DFT results

1. HfSiO₄ in I4₁/amd, no. 141, N_{O}–Hᵢ, in the q = 0 charge state: r2SCAN net atomic charge from Bader analysis for one Si atom 3.0 Å from the center of the defect 3.18 e, net atomic charge from Bader analysis for one O atom 3.1 Å from the center of the defect -1.48 e, net atomic charge from Bader analysis for one O atom 3.2 Å from the center of the defect -1.48 e, net atomic charge from Bader analysis for one O atom 3.4 Å from the center of the defect -1.48 e, net atomic charge from Bader analysis for one Hf atom 4.7 Å from the center of the defect 2.73 e